Simulation summary

* copper (Cu) (space group Fm3̄m, No. 225), randomly placed W atoms on Cu sites, 5.8 per 100 lattice sites: DFT (PBEsol) g(EF), electronic density of states per atom at the Fermi level 0.41 states/(eV atom)
* Al3Zr (space group I4/mmm), free-standing 2.8 nm thick (001) film, D023 structure, 19 atomic layers, both faces Al-terminated and cut 2.14 Å above the next Al/Zr layer: RPBE on rescaled r2SCAN geometries g(EF), electronic density of states per atom at the Fermi level 0.397 states/(eV atom)
* ditantalum silicide (Ta₂Si) (space group I4/mcm, No. 140), free-standing 0.65 nm diameter [110] nanowire, 18 atoms per repeat, as Ta12Si6: RPBE on rescaled r2SCAN geometries electronic DOS per atom at the Fermi energy (smearing applied, Fermi energy in the bandgap) 0.327 states/(eV atom)
* dinickel silicide (Ni₂Si) (space group Pnma, No. 62), randomly placed Ni atoms on Si sites, 12.0 per 100 lattice sites, or 36% of the Si sites, begun with parallel moments: DFT (PBEsol) (remark: a cell changed shape, which a film might not allow) g(EF), electronic density of states per atom at the Fermi level 0.84 states/(eV atom)
* titanium disilicide (TiSi₂) (space group Cmcm, No. 63), free-standing 0.95 nm diameter [001] nanowire, 18 atoms per repeat, as Ti6Si12: r2SCAN meta-GGA (remark: magnetic here, unlike the bulk, perhaps spuriously; its moments gain little, and may vanish with more k-points) g(EF), electronic density of states per atom at the Fermi level 0.378 states/(eV atom)
* Ru2Al3 (space group I4/mmm), free-standing 0.75 nm diameter [100] nanowire, 10 atoms per repeat, as Al6Ru4: r2SCAN meta-GGA (remark: magnetic here, unlike the bulk, perhaps spuriously; functionals differ widely on its moments; another spin state competes) g(EF), electronic density of states per atom at the Fermi level 0.582 states/(eV atom)
* tantalum(IV) carbide (TaC) (space group Fm3̄m, No. 225), free-standing 1.04 nm diameter [110] nanowire, 24 atoms per repeat, as Ta12C12: PBEsol on rescaled r2SCAN geometries g(EF), electronic density of states per atom at the Fermi level 0.531 states/(eV atom)
* Al3V (space group I4/mmm), antisite disorder, D022 structure, long-range order parameter 0.75, where 1 is ordered and 0 random, begun with parallel moments: DFT (PBEsol) g(EF), electronic density of states per atom at the Fermi level 0.48 states/(eV atom), total energy per atom referenced to the perfect lattice 0.111 eV per atom
* CuAl2 (space group I4/mcm), randomly placed Co atoms on Cu sites, 2.9 per 100 lattice sites, or 9% of the Cu sites: r2SCAN on PBEsol geometries g(EF), electronic density of states per atom at the Fermi level 0.35 states/(eV atom)
* Ni₂Al₃ (space group P3̄m1, No. 164), antisite disorder, long-range order parameter 0.50, where 1 is ordered and 0 random: r2SCAN on PBEsol geometries (remark: the lattice partly rebuilt itself on relaxing; not fully relaxed) g(EF), electronic density of states per atom at the Fermi level 0.35 states/(eV atom), total energy per atom referenced to the perfect lattice 0.238 eV per atom
* diplatinum silicide (Pt₂Si) (space group I4/mmm, No. 139), free-standing 0.45 nm diameter [001] nanowire, 6 atoms per repeat, as Pt4Si2: PBEsol + non-self-consistent spin-orbit coupling on rescaled r2SCAN geometries (remark: partly reconstructed from the ideal cut) electronic DOS per atom at the Fermi energy (smearing applied, Fermi energy in the bandgap) 0.568 states/(eV atom)
* scandium trialuminide (Al₃Sc) (space group Pm3̄m, No. 221), randomly placed interstitial B atoms, 2.9 per 100 lattice sites: DFT (PBEsol) g(EF), electronic density of states per atom at the Fermi level 0.34 states/(eV atom)
* aluminium (Al) (space group Fm3̄m, No. 225), randomly placed Ru atoms on Al sites, 2.9 per 100 lattice sites: r2SCAN on PBEsol geometries g(EF), electronic density of states per atom at the Fermi level 0.36 states/(eV atom)
* nickel disilicide (NiSi₂) (space group Fm3̄m, No. 225), randomly placed F atoms on Si sites, 5.8 per 100 lattice sites, or 9% of the Si sites: LDA on PBEsol geometries (remark: many defects may have changed form on relaxing; not fully relaxed) g(EF), electronic density of states per atom at the Fermi level 0.26 states/(eV atom)
* nickel monosilicide (NiSi) (space group Pnma, No. 62), randomly placed V atoms on Ni sites, 12.0 per 100 lattice sites, or 24% of the Ni sites, begun with parallel moments: DFT (PBEsol) (remark: a cell changed shape, which a film might not allow) g(EF), electronic density of states per atom at the Fermi level 0.49 states/(eV atom)
* Al₂Sc (space group Fd3̄m, No. 227), free-standing 0.62 nm diameter [110] nanowire, 9 atoms per repeat, as Al6Sc3: r2SCAN meta-GGA (remark: magnetic here, unlike the bulk, perhaps spuriously; functionals differ widely on its moments) electronic DOS per atom at the Fermi energy (smearing applied, Fermi energy in the bandgap) 0.126 states/(eV atom)
* cobalt monoaluminide (CoAl) (space group Pm3̄m, No. 221), randomly placed interstitial O atoms, 11.8 per 100 lattice sites, begun with parallel moments: r2SCAN on PBEsol geometries (remark: the interstitials may not be on their most stable site; not fully relaxed; this functional tends to overestimate metals' moments) g(EF), electronic density of states per atom at the Fermi level 0.30 states/(eV atom)
* Cu3Al (space group Pmmn), free-standing 0.77 nm diameter [010] nanowire, with the a axis shorter than b, 20 atoms per repeat, as Al5Cu15: r2SCAN meta-GGA g(EF), electronic density of states per atom at the Fermi level 0.463 states/(eV atom)
* amorphous Ta48N12O40, melt-quenched: DFT (PBEsol) (remark: not fully relaxed; a learned potential made the glass) electronic DOS N(εF) per atom 0.30 states/(eV atom)
* ScAl (space group Pm3̄m, No. 221), free-standing 0.68 nm thick (111) film, 7 atomic layers, both faces Al-terminated: RPBE on rescaled r2SCAN geometries g(EF), electronic density of states per atom at the Fermi level 0.557 states/(eV atom)
* titanium (Ti) (space group P6₃/mmc, No. 194), free-standing 0.47 nm diameter [2-1-10] nanowire, 3 atoms per repeat: RPBE on rescaled r2SCAN geometries g(EF), electronic density of states per atom at the Fermi level 1.11 states/(eV atom)
* elemental ruthenium (Ru) (space group P6₃/mmc, No. 194), randomly placed I atoms on Ru sites, 6.2 per 100 lattice sites: r2SCAN on PBEsol geometries g(EF), electronic density of states per atom at the Fermi level 0.83 states/(eV atom)
* tungsten monocarbide (WC) (space group P6̄m2, No. 187), randomly placed Mo atoms on W sites, 11.8 per 100 lattice sites, or 24% of the W sites: r2SCAN on PBEsol geometries g(EF), electronic density of states per atom at the Fermi level 0.15 states/(eV atom)
* Ta₃₆Al₅₄C₁₀ with an amorphous structure, melt-quenched: DFT (PBEsol) (remark: a learned potential made the glass) electronic DOS N(εF) per atom 0.44 states/(eV atom)
* palladium monosilicide (PdSi) (space group Pnma, No. 62), free-standing 1.36 nm diameter [010] nanowire, 34 atoms per repeat, as Pd17Si17: RPBE on rescaled r2SCAN geometries g(EF), electronic density of states per atom at the Fermi level 0.455 states/(eV atom)
* zirconium(III) nitride (ZrN) (space group Fm3̄m, No. 225), free-standing 3.04 nm thick (111) film, 23 atomic layers, both faces Zr-terminated: PBEsol + non-self-consistent spin-orbit coupling on rescaled r2SCAN geometries (remark: functionals differ widely on its moments; run without spin, though it may be magnetic) g(EF), electronic density of states per atom at the Fermi level 0.468 states/(eV atom)
* Pd₂Al₃ (space group P3̄m1, No. 164), free-standing 0.64 nm diameter [10-10] nanowire, 15 atoms per repeat, as Al9Pd6: PBEsol + non-self-consistent spin-orbit coupling on rescaled r2SCAN geometries (remark: partly reconstructed from the ideal cut) g(EF), electronic density of states per atom at the Fermi level 0.506 states/(eV atom)
* amorphous Mo36Si54C10, melt-quenched: DFT (PBEsol) (remark: some light atoms bonded to each other; a learned potential made the glass) electronic DOS N(εF) per atom 0.44 states/(eV atom)
* Ag (space group Fm-3m), free-standing 1.19 nm thick (111) film, 5 atomic layers, with 6.9 N atoms/nm² adsorbed in an ordered layer on the top face: PBEsol on rescaled r2SCAN geometries (remark: functionals differ widely on its moments) DOS(EF) normalised by the number of atoms in the conductor 0.377 states/(eV atom)
* elemental tantalum (Ta) (space group Im3̄m, No. 229), randomly placed Ru atoms on Ta sites, 6.0 per 100 lattice sites: r2SCAN on PBEsol geometries g(EF), electronic density of states per atom at the Fermi level 1.1 states/(eV atom)
* Ti₆₀Si₁₅O₂₅ with an amorphous structure, melt-quenched: DFT (PBEsol) (remark: a learned potential made the glass) electronic DOS N(εF) per atom 0.71 states/(eV atom)
* AuAl2 (space group Fm-3m), free-standing 1.06 nm thick (110) film, 5 atomic layers: PBEsol + non-self-consistent spin-orbit coupling on rescaled r2SCAN geometries g(EF), electronic density of states per atom at the Fermi level 0.385 states/(eV atom)